Simulation summary

With PET-OMat-S (machine-learned potential), we obtain for TaRhCo₂ (P4/mmm) ((100) in-plane biaxial strain of -2%) a V/N of 12.7 Å^3/atom.